First-principles data

## YMn2Ga2 in I4/mmm
DFT-PBEsol results
remark: not the ground state
DOS near EF (about ±0.2 eV): 0.848 states/eV per atom
spin polarization P close to the Fermi level: -30.51 %
largest on-site spin moment: 2.477 Bohr magnetons
magnetocrystalline anisotropy energy (MAE, easy axis positive): 0.170 meV atom⁻¹
volumetric magnetocrystalline anisotropy Kmc (positive for easy axis, negative for easy plane): 1.641 MJ/m³
orbital contribution to the magnetic moment of the most magnetic element: 0.015 Bohr magnetons

## Nb5WCo4 in P4/mmm, +0.75% uniaxial strain along [001]
SOGGA results
DOS near EF (about ±0.2 eV): 1.137 states/eV per atom
elastic strain energy: 0.614 meV atom⁻¹
uniaxial stress (tension positive): 1.918 GPa

## SnMoSSe3 in Pm
r2SCAN+rVV10 results
remark: doubtful: the average over energy may be far from the value at the Fermi level itself, and can even change the other way
DOS near EF (about ±0.2 eV): 0.308 states/eV per atom

## Y2Pd5PtSi in Cm
vdW-DF-cx results
DOS near EF (about ±0.2 eV): 0.326 states/eV per atom

## KScRu2O6 in P4/mmm
LDA (VWN) results
DOS near EF (about ±0.2 eV): 0.552 states/eV per atom

## AgPtCu2 in P2/c
HLE17 results
DOS near EF (about ±0.2 eV): 0.270 states/eV per atom

## Sr2IrPt in R3m
DFT-r2SCAN results
DOS near EF (about ±0.2 eV): 0.788 states/eV per atom
mean carrier speed at the Fermi energy: 3.073 10⁵ m/s

## Ni4Mn3Fe in I4/mmm
r2SCAN-L results
DOS near EF (about ±0.2 eV): 0.615 states/eV per atom
spin polarization P close to the Fermi level: -49.07 %
largest on-site spin moment: 3.527 Bohr magnetons

## CdO in Pm-3m, at p = 6 GPa
vdW-DF-cx results
DOS near EF (about ±0.2 eV): 0.253 states/eV per atom
mean carrier speed at the Fermi energy: 1.647 10⁵ m/s

## Ru4Cu in I4/m, +3.6% [100]/[001] shear strain
DFT-PBEsol results
DOS near EF (about ±0.2 eV): 1.232 states/eV per atom
elastic strain energy: 9.549 meV atom⁻¹
stress in shear: 6.450 GPa

## CrPd5Cu2 in I4/mmm, using the CrNi5Cu2 cell parameters
DFT-r2SCAN results
DOS near EF (about ±0.2 eV): 0.571 states/eV per atom
spin polarization P close to the Fermi level: 25.99 %
G_Hill: 155.3 GPa
VRH Young's modulus: 424.5 GPa
single-crystal elastic constant C11: 664.6 GPa
single-crystal elastic constant C12: 495.3 GPa

## NiPtCu6 in P4/mmm
HSEsol results
DOS near EF (about ±0.2 eV): 0.265 states/eV per atom

## Ti4AlC2O in P-6m2
DFT-HSE06 results
DOS near EF (about ±0.2 eV): 0.264 states/eV per atom
G_Hill: 146.4 GPa
VRH Young's modulus: 348.2 GPa
single-crystal elastic constant C11: 404.2 GPa
single-crystal elastic constant C12: 77.91 GPa
single-crystal elastic constant C13: 85.26 GPa

## Hf4AuGeC2 in P-6m2
DFT-HSE06 results
DOS near EF (about ±0.2 eV): 0.389 states/eV per atom

## NaCu2LaP2 in P-3m1
DFT-HSE06 results
DOS near EF (about ±0.2 eV): 0.058 states/eV per atom

## La3IrNi2Pb3 in P-62m
BLYP results
DOS near EF (about ±0.2 eV): 0.514 states/eV per atom

## FeIr3 in P63/mmc
DFT-PBEsol results
remark: not the ground state; doubtful
DOS near EF (about ±0.2 eV): 1.252 states/eV per atom

## Nb3W3Mo2 in Cmm2, uniaxial strain ∥ [100]: +3%, transverse dimensions constant
DFT-HSE06 results
DOS near EF (about ±0.2 eV): 0.517 states/eV per atom

## La3Zn2Cd4 in C2/m
vdW-DF3-opt1 results
DOS near EF (about ±0.2 eV): 0.757 states/eV per atom

## Ca4RhAl3 in Pmm2
DFT-r2SCAN results
DOS near EF (about ±0.2 eV): 0.573 states/eV per atom

## VTl2F4 in I4/mmm, -3% biaxial strain in the (110) plane
DFT-PBEsol results
DOS near EF (about ±0.2 eV): 0.440 states/eV per atom
spin polarization P close to the Fermi level: 75.11 %
largest on-site spin moment: 1.952 Bohr magnetons
elastic strain energy: 6.189 meV atom⁻¹
average in-plane stress (tensile positive): -2.034 GPa

## PtB in Cmcm
MN15-L results
DOS near EF (about ±0.2 eV): 0.328 states/eV per atom
mean carrier speed at the Fermi energy: 6.148 10⁵ m/s

## CoCu2 in I4/mmm
LDA (VWN) results
DOS near EF (about ±0.2 eV): 0.892 states/eV per atom
mean carrier speed at the Fermi energy: 3.331 10⁵ m/s
spin polarization P close to the Fermi level: -58.96 %
largest on-site spin moment: 1.519 Bohr magnetons

## HfTiNbGa in P4mm, using the HfTiNbSn cell parameters
r2SCAN+SOC results
DOS near EF (about ±0.2 eV): 1.083 states/eV per atom
mean carrier speed at the Fermi energy: 3.186 10⁵ m/s